Task: estimate the r2SCAN result for the Σ5 (310)[001] symmetric tilt coincidence-site-lattice boundary in CsCl-type RuAl with Zn occupying the Al site (most stable site, solute coverage of 1 atom per 0.84 nm²).
Answer: shortest Zn–Al interatomic distance involving the solute 2.53 Å, shortest Zn–Ru interatomic distance involving the solute 2.54 Å, Bader charge of the Zn solute 0.11 e and Voronoi volume of the Zn solute 15.4 Å³

Task: estimate the r2SCAN result for Zn substituting for Sc at the Σ5 (210)[001] symmetric tilt grain boundary in L12 Al3Sc (most stable site, one solute atom per 1.12 nm²).
Answer: shortest Zn–Al interatomic distance involving the solute 2.58 Å, shortest Zn–Sc interatomic distance involving the solute 2.82 Å and Voronoi volume of the Zn solute 17.0 Å³